Simulation summary

[MACE-MPA-0+D3(BJ) (machine-learned potential)] orthorhombic Li₃BiO₄ (Fmmm): cell volume per atom = 10.0 A^3/atom
[r2SCAN+D3(BJ)] HgZn2S3 (P21): cell volume per atom = 21.2 A^3/atom